Calculated properties

compound; symmetry; system; method; remark; result
ZrO2 (polar orthorhombic, No. 29) doped with Al and W on 6.25% and 3.12% of the cation sites respectively; -; stress-free, one quasi-random Zr29Al2WO64 cell, single domain, axis 1 the long one and 3 along the polarization as counted from fluorite; PBEsol; "not checked against measurements; uncertain, as one strain is very soft"; "piezoelectric strain coefficient d33 -3.9 pm/V; piezoelectric strain coefficient d31 -7.3 pm/V; piezoelectric strain coefficient d32 -3.5 pm/V; piezoelectric strain coefficient d15 -7.8 pm/V; piezoelectric strain coefficient d24 12.6 pm/V"
RhSi; Pnma; (111) surface, outer planes as cut: Si/Rh/Rh/Si at depths of 0.0/0.8/1.1/1.9 Å, axes: 5.6 × 3.1 × 6.4 Å; r²SCAN+rVV10//rev-vdW-DF2; "not checked against measurements; the surface reconstructs far from this termination"; surface energy 2.45 J/m²